Computed values

r²SCAN gives copper scandium aluminum chloride (Cu2ScAlCl8) [C2, #5] (remark: doubtful) an average electron effective mass of 5.63 m0. LAK gives Ge2Nb2O7 [C2/m, #12] an average electron effective mass of 1.42 m0. mTASK predicts that B4PAsSb2 [Pmm2] has an average electron effective mass of 0.30 m0. mTASK gives Cd3SSeTe [P3m1, #156] an average electron effective mass of 0.17 m0. r²SCAN predicts that scandium copper gallium oxide (ScCu3Ga2O6) [P-3m1, #164] has an average electron effective mass of 0.51 m0. GGA-PBEsol predicts that lithium lanthanum bismuth sulfide (Li2LaBiS4) [P2/m, #10] has an average electron effective mass of 0.39 m0. GGA-PBEsol gives Si2Te3S [C2, #5] an average electron effective mass of 0.46 m0. r²SCAN gives MgCdSi2P4 [I-4, #82] an average electron effective mass of 0.40 m0. GGA-PBEsol gives Zn2SnSiSb3P [P1] (remark: doubtful: the gap is so narrow that the bands may be inverted) an average electron effective mass of 0.13 m0. r²SCAN gives La3LuSe4F4 [Imm2, #44] (remark: doubtful) an average electron effective mass of 3.29 m0. r2SCAN+D3(BJ)-ATM predicts that Na2Li2BaP2 [R-3m] has an average electron effective mass of 0.41 m0. HSE gives CsBrCl2 [R-3m] an average electron effective mass of 0.95 m0. TM predicts that Ba2La2O2SeS2 [C2/m, #12] has an average electron effective mass of 0.68 m0. HSE06+D3(BJ) gives TlGaSSe [P63mc] an average electron effective mass of 0.11 m0. r²SCAN gives K2YO6Cl [Fm-3m, #225] an average electron effective mass of 0.62 m0. r2SCAN+D3(BJ) gives BaSrBi2B2S8 [Cm, #8] an average electron effective mass of 0.57 m0. r²SCAN gives lithium barium silver phosphide (LiBa2AgP2) [P-6m2, #187] an average electron effective mass of 0.48 m0. DFT-LDA gives CaMgAsBr [P4/nmm, #129] an average electron effective mass of 0.20 m0. r2SCAN+D3(BJ)-ATM gives potassium sodium tantalum oxide (K2NaTa3O9) [P-3m1, #164] an average electron effective mass of 0.42 m0. PBEsol+D3(BJ) gives Sb2S2Se [R-3m, #166] an average electron effective mass of 0.19 m0. r2SCAN+D4 gives calcium aluminum telluride (CaAl2Te4) [P4/nbm, #125] an average electron effective mass of 0.28 m0. PBEsol+SOC predicts that Mo2Se3Te [P-6m2, #187] (remark: doubtful) has an average electron effective mass of 0.75 m0. optB88-vdW gives Sr2GeI6 [R-3m, #166] an average electron effective mass of 0.41 m0. GGA-PBEsol gives indium aluminum tungsten oxide (InAlWO6) [P-31c, #163] an average electron effective mass of 0.94 m0.